Calculated properties

Formula, Space group, System, Theory, Remark, "Stabilisation energy relative to F displaced off-centre on an empty Al site, under Ru-rich conditions [eV]", "Stabilization energy relative to an F interstitial, Ru-rich chemical-potential limit [eV]"
AlRu, Pm-3m, "off-center substitutional F on the Ru site, structure type: CsCl, supercell size: 108 sites", r2SCAN meta-GGA, not checked against measurements, 2.10, 1.23